compound  symmetry  method  energy above hull [meV/atom]  cohesive energy [eV/atom]  density [g/cm³]
NaVN2  I-42d, #122  r2SCAN meta-GGA  11  4.74  3.15